First-principles data

Crystal & System & Functional & Remark & avg. ICOHP(O–La) before modification (intact back bonds, lifted surface O bound to 1 added H) [eV] & ICOHP_avg of retained O–La back bonds following the modification step (lifted surface O coordinated by 1 introduced H) [eV] \\
\hline
initially bare hexagonal La2O3(0001), after adsorbing 11.6 HCl per nm² & 1.20 nm² cell & r2SCAN+rVV10 & a rebuilt layer, which a real surface needn't reach; from a provisional projection & -3.24 & -2.89 \\